First-principles data

Formula  Space group  System  Functional  Remark  Result
cubic In2O3  -  Hf substituting for In neighboring Mg substituting for In, charge +1, spin 1/2, on the In site with 6 O at a mean 2.18 Å and the In site with 6 O at a mean 2.19 Å, about C1 symmetry, nucleus: Hf with 6 O at 2.04 to 2.18 Å, part of the defect, 4.98 Å from the atom with the most spin  HSE  -  net spin on the atom (in its Voronoi cell) 0.000 electrons
cubic diamond (C)  -  substitutional Tc impurity, charge 0, spin 1/2, about D2d symmetry, nucleus: Tc with 12 C at 1.83 to 2.59 Å, part of the defect and with the most spin  HSE  -  net spin on the atom (in its Voronoi cell) 0.782 electrons; net s spin on the atom (in its PAW sphere) 0.006 electrons; net p spin on the atom (in its PAW sphere) -0.003 electrons; net d spin on the atom (in its PAW sphere) 0.752 electrons
4H-CSi  P63mc  As substituting for Si neighboring F substituting for C, 4H polytype, charge +1, spin 1/2, on the hexagonal site of Si and the quasi-cubic site of C, about C1 symmetry, nucleus: F with 2 Si at 1.77 Å, part of the defect, 2.59 Å from the atom with the most spin  PBEsol on HSE06 geometries  -  net spin on the atom (in its Voronoi cell) 0.059 electrons
monoclinic HfO2  -  Nb substituting for Hf neighboring Y substituting for Hf, charge -1, spin 1/2, about C1 symmetry, nucleus: Y with 7 O at 2.17 to 2.36 Å, part of the defect, 3.3 Å from the atom with the most spin  DD-PBE0 on HSE06 geometries  -  net spin on the atom (in its Voronoi cell) 0.000 electrons
wurtzite GaN  -  Fe substituting for Ga neighboring interstitial Li, charge 0, spin 2, about Cs symmetry, nucleus: Fe with 4 N at 1.97 to 2.15 Å and 1 Li at 2.33 Å, part of the defect and with the most spin  HSE  -  net spin on the atom (in its Voronoi cell) 3.626 electrons; net s spin on the atom (in its PAW sphere) 0.027 electrons; net p spin on the atom (in its PAW sphere) 0.063 electrons; net d spin on the atom (in its PAW sphere) 3.432 electrons
monoclinic Ga2O3  -  Li substituting for Ga neighboring Sn substituting for Ga, charge +1, spin 1, on the Ga site with 4 O at a mean 1.84 Å and the Ga site with 6 O at a mean 2.00 Å, about Cs symmetry, nucleus: Ga with 4 O at 1.82 to 1.86 Å, 3.31 Å from the atom with the most spin, mean of 2 alike  r2SCAN on HSE06 geometries  -  net spin on the atom (in its Voronoi cell) -0.002 electrons
hexagonal La2O3  P-3m1  Al substituting for La neighboring an O vacancy, charge -2, spin 1, on the O site with 4 La at a mean 2.39 Å, about C1 symmetry, nucleus: La with 6 O at 2.35 to 2.84 Å, 3.83 Å from the atom with the most spin  PBEsol on HSE06 geometries  the ground state is unsure; probably depends on the cell's size  net spin on the atom (in its Voronoi cell) 0.129 electrons
alpha-quartz SiO2  P3221  Zr on Si's site next to interstitial Na, charge 0, spin 1/2, about C1 symmetry, nucleus: Na with 6 O at 2.14 to 2.47 Å, part of the defect, 3.16 Å from the atom with the most spin  PBEsol on HSE06 geometries  this charge is never the stable one  net spin on the atom (in its Voronoi cell) 0.007 electrons
monoclinic ZrO2  P21/c  Ta on Zr's site next to a vacancy of O, charge 0, spin 1/2, on the O site with 4 Zr at a mean 2.21 Å, about C1 symmetry, nucleus: Zr with 6 O at 2.08 to 2.22 Å, 3.34 Å from the atom with the most spin  PBEsol on HSE06 geometries  -  net spin on the atom (in its Voronoi cell) 0.064 electrons
ZB AsGa  -  As antisite on the Ga site neighboring O substituting for As, charge 0, spin 1/2, about C3v symmetry, nucleus: Ga with 4 As at 2.45 to 2.49 Å, 6.82 Å from the atom with the most spin, mean of 6 alike  HSE  this charge is never the stable one; the cell is far too small for this state  net spin on the atom (in its Voronoi cell) 0.014 electrons; net s spin on the atom (in its PAW sphere) 0.007 electrons; net p spin on the atom (in its PAW sphere) 0.004 electrons; net d spin on the atom (in its PAW sphere) 0.001 electrons
Si-I  -  substitutional B impurity neighboring a substitutional Se impurity, charge 0, spin 1/2, about Cs symmetry, nucleus: Si with 4 Si at 2.36 to 2.37 Å, 5.87 Å from the atom with the most spin, mean of 2 alike  r2SCAN on HSE06 geometries  probably depends on the cell's size  net spin on the atom (in its Voronoi cell) 0.006 electrons
sinoite (N2OSi2)  -  vanadium substituting for Si, charge -2, spin 3/2, about C1 symmetry, nucleus: Si with 1 O at 1.64 Å and 3 N at 1.65 to 1.76 Å, 3.28 Å from the atom with the most spin  DD-PBE0 on HSE06 geometries  -  net spin on the atom (in its Voronoi cell) 0.011 electrons
cubic O3Y2  -  Cu substituting for Y, charge -1, spin 1/2, on the Y site with 6 O at a mean 2.28 Å, about C1 symmetry, nucleus: Cu with 4 O at 1.96 to 2.13 Å, part of the defect and with the most spin  PBEsol on HSE06 geometries  -  net spin on the atom (in its Voronoi cell) 0.572 electrons
ordered Hf0.5Zr0.5O2  Pc  Ga substituting for Hf neighboring W substituting for Hf, polar orthorhombic phase, Hf and Zr in alternate (001) planes, charge 0, spin 1/2, about C1 symmetry, nucleus: W with 7 O at 1.89 to 2.28 Å, part of the defect and with the most spin  DD-PBE0 on HSE06 geometries  -  net spin on the atom (in its Voronoi cell) 0.745 electrons
zinc-blende Si0.5Ge0.5  -  Hg substituting for Si, an ordered alloy, charge -1, spin 1/2, about Cs symmetry, nucleus: Si with 4 Ge at 2.40 Å, 5.97 Å from the atom with the most spin, mean of 2 alike  PBEsol on HSE06 geometries  sensitive to the k-mesh  net spin on the atom (in its Voronoi cell) 0.015 electrons
wurtzite AlN  -  B substituting for Al neighboring Zr substituting for Al, charge 0, spin 1/2, about C1 symmetry, nucleus: Zr with 5 N at 2.08 to 2.77 Å, part of the defect and with the most spin  r2SCAN on HSE06 geometries  -  net spin on the atom (in its Voronoi cell) 0.543 electrons
zinc-blende GaP  F-43m  Si on Ga's site next to a vacancy of P, charge +1, spin 1/2, about Cs symmetry, nucleus: Ga with 4 P at 2.35 to 2.39 Å, 3.9 Å from the atom with the most spin  r2SCAN on HSE06 geometries  this charge is never the stable one  net spin on the atom (in its Voronoi cell) 0.020 electrons
rutile O2Sn  P42/mnm  Rh substituting for Sn, charge 0, spin 1/2, about D2h symmetry, nucleus: Sn with 6 O at 2.06 to 2.07 Å, 3.7 Å from the atom with the most spin, mean of 4 alike  r2SCAN on HSE06 geometries  -  net spin on the atom (in its Voronoi cell) 0.000 electrons
zircon (O4SiZr)  -  F substituting for O neighboring an O vacancy, charge -2, spin 1/2, about Cs symmetry, nucleus: F with 2 Zr at 2.08 to 2.26 Å, part of the defect, 4.32 Å from the atom with the most spin  r2SCAN on HSE06 geometries  -  net spin on the atom (in its Voronoi cell) -0.003 electrons
BN  F-43m  Ni on B's site, charge 0, spin 3/2, about Td symmetry, nucleus: B with 4 N at 1.53 to 1.58 Å, 2.6 Å from the atom with the most spin, mean of 12 alike  HSE  -  net spin on the atom (in its Voronoi cell) 0.003 electrons; net s spin on the atom (in its PAW sphere) -0.001 electrons; net p spin on the atom (in its PAW sphere) -0.003 electrons
zinc-blende InP  F-43m  O on P's site next to O on P's site, charge +1, spin 1/2, about Cs symmetry, nucleus: P with 4 In at 2.56 Å, 6.53 Å from the atom with the most spin, mean of 2 alike  HSE  this charge is never the stable one  net spin on the atom (in its Voronoi cell) 0.011 electrons; net s spin on the atom (in its PAW sphere) 0.001 electrons; net p spin on the atom (in its PAW sphere) 0.006 electrons
hafnon (HfO4Si)  -  F substituting for O neighboring N substituting for O, charge +1, spin 1/2, about Cs symmetry, nucleus: Hf with 6 O at 2.03 to 2.23 Å, 1 N at 2.28 Å and 1 F at 2.31 Å, 2.28 Å from the atom with the most spin  DD-PBE0 on HSE06 geometries  -  net spin on the atom (in its Voronoi cell) -0.011 electrons
corundum (Al2O3)  -  interstitial Ru, charge -1, spin 1/2, about C1 symmetry, nucleus: Ru with 4 O at 2.01 to 2.52 Å and 3 Al at 2.19 to 2.28 Å, part of the defect and with the most spin  HSE  this charge is never the stable one  net spin on the atom (in its Voronoi cell) 0.723 electrons; net s spin on the atom (in its PAW sphere) 0.016 electrons; net p spin on the atom (in its PAW sphere) 0.011 electrons; net d spin on the atom (in its PAW sphere) 0.628 electrons; net f spin on the atom (in its PAW sphere) 0.001 electrons